DD-RSH-CAM gives α-MoTe2 a calculated largest energy gap near the Fermi level of 1.135 eV and a calculated energy gap between occupied and unoccupied states of 1.135 eV. When it is measured, the band gap is 1.0 eV (indirect, bulk).

PBEsol predicts that Cs4CrTe4 (I-42m) has a second-order elastic constant C13 of 6.44 GPa, a second-order elastic constant C33 of 31.89 GPa, a second-order elastic constant C44 of 2.06 GPa, a ν (Hill average) of 0.342, a longitudinal wave speed c_L in a polycrystal of 2.070 km s⁻¹ and an aggregate shear-wave velocity V_S of 1.015 km s⁻¹.

SevenNet-0 (machine-learned potential) gives the Co3Si (101) surface (I4/mcm) (4.0 Å thick layer) (remark: doubtful) a surface formation energy of 1.75 J/m².

rVV10 predicts that Cl replacing Te (next to 1 As and 2 Sb) in SbAsTe3 (Pnma) (1/24 substitution) (remark: doubtful) has a substitutional energy of -0.76 eV.

PBEsol predicts that the (001) surface of YbNi4P2 (P42/mnm) (5.3 Å film) has a surface formation energy of 2.05 J/m².

LDA predicts that Hg3STe2 (Imm2) (remark: doubtful: it includes the strain energy of another functional's geometry) has a ΔE_f of -0.15 eV per atom.

HSE06 predicts that Pd5SnP (P4/mmm) has a density of electronic states g(E) within roughly 0.4 eV on either side of the Fermi level of 0.326 states/eV per atom.

HSE06 predicts that Se replacing P (site 4 of 10) in BaSi7P10 (P1) (10% Se doping) has a calculated largest energy gap near the Fermi level of 1.185 eV and a calculated energy gap between occupied and unoccupied states of 0.000 eV.

PBEsol predicts that a (100)-oriented slab of Zn2InAl2 (roughly 10 angstroms thick, using the ordered phase's crystallographic axes, outermost indium atoms replaced by thallium) has a density of electronic states g(E) within roughly 0.2 eV on either side of the Fermi level of 0.422 states/eV per atom.

r2SCAN+rVV10 gives the V4CrCo (110) surface (P4/mmm) (8.2 Å thick layer) an E_vac − E_F of 4.73 eV.

r2SCAN-L predicts that Zr replacing W (next to 8 W) in V3W5 (Im-3m) (1/20 substitution) has a density of electronic states g(E) within roughly 0.4 eV on either side of the Fermi level of 0.766 states/eV per atom.

HSE06 gives a neutral La-on-Ga antisite in LaScGa2 (P4/mmm) (32-atom supercell) a density of electronic states g(E) within roughly 0.4 eV on either side of the Fermi level of 0.528 states/eV per atom.